First-principles data

Crystal & Functional & Remark & d$_{min}$(Mo–N), adsorbate Mo to surface N [Å] & Minimum Mo(ads)-Mo(surf) bond distance [Å] & d$_{min}$(Br–Mo), adsorbate Br to surface Mo [Å] & d$_{min}$(N–Mo), adsorbate N to surface Mo [Å] & d$_{max}$(Mo-Br) within the adsorbate [Å] & Intra-adsorbate Br–H bond length [Å] \\
\hline
Mo(HBr)(NH)Br$_2$(ads) on β-Mo$_2$N(001) (Mo/N-term.) & rev-vdW-DF2 & some starts fell apart, so it may be short-lived & 2.00 & 2.63 & 2.63 & 2.12 & 2.90 & 1.45 \\